Simulation summary

With r²SCAN+rVV10, we obtain for GdFeO3-type NaPaO3 a net magnetic moment μ of 0.0 μB/atom. With r²SCAN+rVV10, we obtain for AgSc2PTe2 (R3m, No. 160) a net magnetic moment μ of 0.0 μB/atom. Calculations on BaTh2Au2 (I4/mmm, No. 139) with DFT (r2SCAN) yield a net magnetic moment μ of 0.0 μB/atom. Calculations on LiCrS2 (P-3m1) with r²SCAN+rVV10 yield a net magnetic moment μ of 0.0 μB/atom. With r²SCAN+rVV10, we obtain for NaSbSe2 (C2/c, No. 15) a net magnetic moment μ of 0.0 μB/atom. Calculations on CdI (P21/m, No. 11) with r²SCAN+D4 yield a net magnetic moment μ of 0.0 μB/atom. Calculations on NaNi2Si2 (I4/mmm, No. 139) with DFT (r2SCAN) yield a net magnetic moment μ of 0.0 μB/atom. With r²SCAN+U, we obtain for Pb2CoNbO6 (I4mm) a net magnetic moment μ of 0.0 μB/atom. With DFT (r2SCAN), we obtain for In(HCO2)2(OH) (I-42d, No. 122) a net magnetic moment μ of 0.0 μB/atom. Calculations on Pd7Sb (Fm-3m) with DFT (r2SCAN) yield a net magnetic moment μ of 0.0 μB/atom. With DFT (r2SCAN), we obtain for Nd2Rh2CuGe3 (Amm2, No. 38) (remark: 4f moments left out) a net magnetic moment μ of 0.0 μB/atom. With DFT (r2SCAN), we obtain for Ba6TeO6(O2)3 (R-3, No. 148) a net magnetic moment μ of 0.0 μB/atom. Calculations on CsCu4TeSe2 (P4/mmm, No. 123) with DFT (r2SCAN) yield a net magnetic moment μ of 0.0 μB/atom. With DFT (r2SCAN), we obtain for NaHgPO4 (Cmcm, No. 63) a net magnetic moment μ of 0.0 μB/atom. Calculations on Sr11Te9Cl4 (R-3m, No. 166) with r²SCAN+rVV10 yield a net magnetic moment μ of 0.0 μB/atom. With r²SCAN+rVV10, we obtain for BaAg4S3 (R-3c) a net magnetic moment μ of 0.0 μB/atom. With DFT (r2SCAN), we obtain for RbKSi2H6 (R-3m, No. 166) a net magnetic moment μ of 0.0 μB/atom. With r²SCAN+rVV10, we obtain for InAlS3 (Cmc21) a net magnetic moment μ of 0.0 μB/atom. With DFT (r2SCAN), we obtain for Chevrel phase CaMo6S8 a net magnetic moment μ of 0.0 μB/atom. Calculations on YNi2As2 (P4/nmm, No. 129) with DFT (r2SCAN) yield a net magnetic moment μ of 0.0 μB/atom. With r²SCAN+rVV10, we obtain for LiScAu2 (Fm-3m) a net magnetic moment μ of 0.0 μB/atom. Calculations on YNb3N6 (C2) with DFT (r2SCAN) yield a net magnetic moment μ of 0.0 μB/atom. With DFT (r2SCAN), we obtain for Ti2CuCd (P4/nmm) a net magnetic moment μ of 0.0 μB/atom. Calculations on Al3As2P (Cmc21, No. 36) with DFT (r2SCAN) yield a net magnetic moment μ of 0.0 μB/atom. With DFT (r2SCAN), we obtain for Cd3BeTe4 (I-42m, No. 121) a net magnetic moment μ of 0.0 μB/atom. Calculations on CaPaGe3 (Immm, No. 71) with DFT (r2SCAN) yield a net magnetic moment μ of 0.0 μB/atom. With DFT (r2SCAN), we obtain for PrRu2P2 (I4/mmm) (remark: 4f moments left out) a net magnetic moment μ of 0.0 μB/atom. With DFT (r2SCAN), we obtain for Cs4NaGdO4 (P21212, No. 18) (remark: the magnetic order is undecided) a net magnetic moment μ of 0.7 μB/atom. Calculations on K3Nb3O6(BO3)2 (P31m) with DFT (r2SCAN) yield a net magnetic moment μ of 0.0 μB/atom. With DFT (r2SCAN), we obtain for Ba2PdAg (Fm-3m, No. 225) a net magnetic moment μ of 0.0 μB/atom. Calculations on YAuSi (P63mc) with DFT-PBEsol yield a net magnetic moment μ of 0.0 μB/atom. Calculations on BiZr2F11 (Pba2, No. 32) with BEEF-vdW yield a net magnetic moment μ of 0.0 μB/atom.